bare Co(0001), C atom (bonded to H, 2 C and Ru; C-C 1.50 to 1.54 Å, C-Ru 2.15 Å; one of 2 alike) of intact adsorbed (benzene)(1,3-cyclohexadiene)ruthenium, coverage 1.19 per nm² / RPBE ΔSCF on r²SCAN+rVV10 geometries (remark: not checked against measurements; partly dissociated, with a bond stretched by over 18%) / core-level C 1s binding-energy shift (relative to C bonded to H, 2 C and Ru in gaseous Ru(C6H6)(chd), C-C 1.43 to 1.52 Å, C-Ru 2.16 Å, after adding the adsorbate-free surface's work function) -0.50 eV